DFT results

compound & symmetry & functional & V/N [Å3/atom] \\
\hline
Cu2Zn2S3 & Cm & r2SCAN & 18.7 \\
RbBa3(N3)Te3 & P2_1/c & r2SCAN & 35.7 \\
TlCdAsS3 & Cmce & r2SCAN+rVV10 & 24.9 \\
lithium borocarbide & P6_3/mmc & r2SCAN & 7.6 \\
CsLaSiS4 & Pnma & r2SCAN+rVV10 & 27.7 \\
Pb2OS & P4/nmm & HSE06+D3 & 23.2 \\
tantalum monophosphide & I4_1md & r2SCAN+rVV10 & 15.6 \\
LuSnSbO6 & Pna2_1 & r2SCAN & 12.1 \\
Mg3I5Cl & P31m & r2SCAN+rVV10 & 32.8 \\
NaLuSe2 & R-3m & r2SCAN+rVV10 & 24.1 \\
Np2GeSe & R-3m & r2SCAN & 27.0 \\
ZrRhZn & Cmcm & r2SCAN+rVV10 & 16.6 \\
Ce2Cu2In & P4/mbm & r2SCAN & 23.1 \\
HfPdGe & Pnma & r2SCAN & 16.8 \\
AZTS & I-4 & r2SCAN+rVV10 & 22.6 \\
Al2WO6 & P-31m & r2SCAN+rVV10 & 9.2 \\